Calculated properties

At the rev-vdW-DF2//r²SCAN+rVV10 level, WF6 on fluorinated cubic bixbyite In2O3(111) at 10.1 F nm⁻² (undissociated, 0.56 molecules/nm²) (remark: not checked against measurements; one of several forms of this termination; a bond of the surface opens) shows an adsorption energy, negative when adsorption is favourable of -0.58 eV.